Simulation summary

NiCp2 adsorbed on Ru(0001), with a quarter layer of O in hcp hollows (2×2), molecular adsorption, coverage 0.99 nm⁻²
functional: r2SCAN+rVV10
remark: partly dissociated, with a bond stretched by over 18%
net QTAIM charge of the adsorbate: 0.18 e
work function shift upon adsorption: -1.29 eV
absolute Hirshfeld spin moment of the adsorbate: 1.19 Bohr magnetons

SiHMe3 adsorbed on bare CoSi2(111), ending in a Si-Co-Si trilayer, molecular adsorption, coverage 0.91 nm⁻²
functional: r2SCAN+rVV10
remark: at best metastable, as a reacted form is lower in r2SCAN+rVV10
net QTAIM charge of the adsorbate: 0.01 e
work function shift upon adsorption: -1.19 eV

atomic H adsorbed on amorphous SiO2 with 4.1 F per nm², coverage of 0.69 nm⁻²
functional: r2SCAN+rVV10
remark: distant slab atoms move, so it may depend on the cell's size; one small patch, and a learned potential made the glass; the surface is metastable, as it has a lower form; a bond of the surface opens
net QTAIM charge of the adsorbate: 0.64 e
adsorption-induced vacuum level shift: -0.16 eV
absolute Hirshfeld spin moment of the adsorbate: 0.00 Bohr magnetons

B₂H₆ adsorbed on the clean NiSi(010) surface, indexed in the Pnma setting with b shortest, molecular adsorption, coverage 0.89 nm⁻²
functional: r2SCAN+rVV10
remark: the thin slab distorts; the surface is metastable, as it has a lower form; at best metastable, as a reacted form is lower in r2SCAN+rVV10; a bond of the surface opens
net QTAIM charge of the adsorbate: -0.10 e
work function shift upon adsorption: -0.19 eV

SiCl2CH3 adsorbed on Co/Si-terminated CoSi(100)
functional: rev-vdW-DF2
net atoms-in-molecules (AIM) charge of the adsorbate: -0.16 e
adsorbate-induced work function change, one adsorbate per 1.17 nm²: 0.07 eV
highest harmonic vibrational frequency of the adsorbate: 3033 cm⁻¹

star-C4 adsorbed on Ir(211), star-C4: three bare carbon atoms around a fourth
functional: rev-vdW-DF2
remark: the surface itself rearranges
net atoms-in-molecules (AIM) charge of the adsorbate: -0.94 e
adsorbate-induced work function change, one adsorbate per 1.09 nm²: 0.03 eV
highest harmonic vibrational frequency of the adsorbate: 1199 cm⁻¹

benzaldehyde adsorbed on hydroxylated monoclinic HfO2(-111), with 2.3 terminal OH and 2.3 bridging OH per nm², molecular adsorption, coverage 0.76 nm⁻²
functional: r2SCAN+rVV10
net QTAIM charge of the adsorbate: 0.05 e
adsorption-induced vacuum level shift: -0.90 eV

H₂ adsorbed on (211)-oriented rhodium after prior adsorption of 2.2 C₅H₅ groups per nm², surface cell area 1.78 nm²
functional: rev-vdW-DF2
remark: the layer rearranges into a higher form than its reference, and a lower one may exist; it may split as it lands
net atoms-in-molecules (AIM) charge of the adsorbate: -0.04 e
adsorbate-induced work function change: 0.00 eV
highest harmonic vibrational frequency of the adsorbate: 2350 cm⁻¹

Mo((CH3)3CN)2Cl adsorbed on Mo(110)
functional: rev-vdW-DF2
remark: some starts fell apart, so it may be short-lived
net atoms-in-molecules (AIM) charge of the adsorbate: -1.50 e
adsorbate-induced work function change, one adsorbate per 1.75 nm²: -0.97 eV
highest harmonic vibrational frequency of the adsorbate: 3015 cm⁻¹

Si-terminated MoSi₂(101̄1) slab (hexagonal bulk structure) with CHCHCHCH adsorbed
functional: rev-vdW-DF2
net atoms-in-molecules (AIM) charge of the adsorbate: -2.56 e
adsorbate-induced work function change, one adsorbate per 1.07 nm²: -0.61 eV
highest harmonic vibrational frequency of the adsorbate: 3010 cm⁻¹

Al(CH3)2 adsorbed on Al-terminated θ-CuAl2(001) precovered with 21.9 Cu per nm², 1.46 nm² cell
functional: rev-vdW-DF2
remark: the surface itself rearranges; the layer rearranges into a lower form than its reference; an adsorbed state may be short-lived; the layer has a lower arrangement that the search missed; the layer is metastable
net atoms-in-molecules (AIM) charge of the adsorbate: 0.56 e
adsorbate-induced work function change: -0.31 eV
highest harmonic vibrational frequency of the adsorbate: 3000 cm⁻¹

SiH(NMe2)3 adsorbed on hydroxylated bixbyite Y2O3(111), with 3.1 bridging OH per nm², coverage 0.52 per nm², intact
functional: r2SCAN+rVV10
net QTAIM charge of the adsorbate: 0.03 e
adsorption-induced vacuum level shift: 0.11 eV

ScBr adsorbed on Al/Sc-terminated Al3Sc(111) precovered with 12.1 N per nm², 1.16 nm² cell
functional: rev-vdW-DF2
remark: the surface itself rearranges; the layer rearranges into a higher form than its reference, and a lower one may exist; the layer has a lower arrangement that the search missed; may include a further rebuilding of the surface
net atoms-in-molecules (AIM) charge of the adsorbate: 1.02 e
adsorbate-induced work function change: -0.31 eV
highest harmonic vibrational frequency of the adsorbate: 371 cm⁻¹

c-[C(CHCH₂)CCCHCH] adsorbed on NiSi₂(111) with Si termination
functional: rev-vdW-DF2
net atoms-in-molecules (AIM) charge of the adsorbate: -2.20 e
adsorbate-induced work function change, one adsorbate per 1.15 nm²: -0.45 eV
highest harmonic vibrational frequency of the adsorbate: 3102 cm⁻¹

Mo(NMe2)4 adsorbed on diamond(100)-(2×1), with one H on each dimer atom, coverage 0.99 per nm², intact
functional: r2SCAN+rVV10
net QTAIM charge of the adsorbate: -0.01 e
adsorption-induced vacuum level shift: -0.07 eV

CH3C adsorbed on Hf/N-terminated HfN(100)
functional: rev-vdW-DF2
remark: the program warned about an electronic state
net atoms-in-molecules (AIM) charge of the adsorbate: -0.59 e
adsorbate-induced work function change, one adsorbate per 1.03 nm²: 0.07 eV
highest harmonic vibrational frequency of the adsorbate: 2979 cm⁻¹

CHCHCCHCH adsorbed on Si-terminated HfSi(210) (axes b < c < a)
functional: rev-vdW-DF2
net atoms-in-molecules (AIM) charge of the adsorbate: -2.35 e
adsorbate-induced work function change, one adsorbate per 1.07 nm²: -0.43 eV
highest harmonic vibrational frequency of the adsorbate: 3018 cm⁻¹

SiMe3Cl adsorbed on bare bixbyite In2O3(111), molecular adsorption, coverage 0.56 nm⁻²
functional: r2SCAN+rVV10
remark: at best metastable, as a reacted form is lower in r2SCAN+rVV10
net QTAIM charge of the adsorbate: 0.04 e
adsorption-induced vacuum level shift: -0.63 eV

Ge(100)-(2×1) with one H on each dimer atom and adsorbed WF₆, molecular adsorption, coverage 0.78 nm⁻²
functional: r2SCAN+rVV10
remark: the gap nearly closes, so it's sensitive to the cell and method
net QTAIM charge of the adsorbate: -0.15 e
adsorption-induced vacuum level shift: 0.22 eV

Ir(C₂H₅)F₅ on Al/Ir-terminated IrAl(110)
functional: rev-vdW-DF2
net atoms-in-molecules (AIM) charge of the adsorbate: -1.63 e
adsorbate-induced work function change, one adsorbate per 1.02 nm²: 1.01 eV
highest harmonic vibrational frequency of the adsorbate: 3006 cm⁻¹

ring fragment cyclo[CCHCHCHCHCH] bound to the Si-terminated (111) surface of C54-type TiSi₂
functional: rev-vdW-DF2
net atoms-in-molecules (AIM) charge of the adsorbate: -0.73 e
adsorbate-induced work function change, one adsorbate per 1.36 nm²: -0.43 eV
highest harmonic vibrational frequency of the adsorbate: 3099 cm⁻¹

SF₆ on clean β-Ga₂O₃(010), molecular adsorption, coverage 0.73 nm⁻²
functional: r2SCAN+rVV10
remark: the surface is metastable, as it has a lower form
net QTAIM charge of the adsorbate: -0.01 e
adsorption-induced vacuum level shift: -0.44 eV

adsorbed CF on bare W(110), molecular adsorption, coverage 0.88 nm⁻²
functional: r2SCAN+rVV10
net QTAIM charge of the adsorbate: -1.08 e
work function shift upon adsorption: 0.18 eV
absolute Hirshfeld spin moment of the adsorbate: 0.00 Bohr magnetons

Rh(acac)3 adsorbed on hydroxylated α-Al2O3(0001), with 15.3 bridging OH per nm², coverage 0.73 per nm², intact
functional: r2SCAN+rVV10
net QTAIM charge of the adsorbate: -0.01 e
adsorption-induced vacuum level shift: -0.18 eV

Ta(NMe2)5 adsorbed on hydroxylated rutile SnO2(110), with 4.7 terminal OH and 4.7 bridging OH per nm², molecular adsorption, coverage 0.78 nm⁻²
functional: r2SCAN+rVV10
remark: the gap nearly closes, so it's sensitive to the cell and method
net QTAIM charge of the adsorbate: 0.21 e
adsorption-induced vacuum level shift: -0.96 eV

Ru(CO)2 adsorbed on Al-terminated RuAl(100)
functional: rev-vdW-DF2
net atoms-in-molecules (AIM) charge of the adsorbate: -1.95 e
adsorbate-induced work function change, one adsorbate per 1.07 nm²: 1.46 eV
highest harmonic vibrational frequency of the adsorbate: 1904 cm⁻¹

CCHCHCHC* on Al-terminated Al₃Ta(110)
functional: rev-vdW-DF2
net atoms-in-molecules (AIM) charge of the adsorbate: -3.23 e
adsorbate-induced work function change, one adsorbate per 1.4 nm²: -0.13 eV
highest harmonic vibrational frequency of the adsorbate: 3073 cm⁻¹

BuSH adsorbed on bare monoclinic WO3(001), coverage 0.92 per nm², intact
functional: r2SCAN+rVV10
net QTAIM charge of the adsorbate: 0.17 e
adsorption-induced vacuum level shift: -0.73 eV

CH₃C(O)NCH on the (111) surface of nickel
functional: rev-vdW-DF2
net atoms-in-molecules (AIM) charge of the adsorbate: -0.65 e
adsorbate-induced work function change, one adsorbate per 0.85 nm²: -1.21 eV
highest harmonic vibrational frequency of the adsorbate: 3069 cm⁻¹

SiH3(NMe2) adsorbed on Si(111), with one H on each top Si atom, molecular adsorption, coverage 0.87 nm⁻²
functional: r2SCAN+rVV10
net QTAIM charge of the adsorbate: 0.00 e
adsorption-induced vacuum level shift: -0.10 eV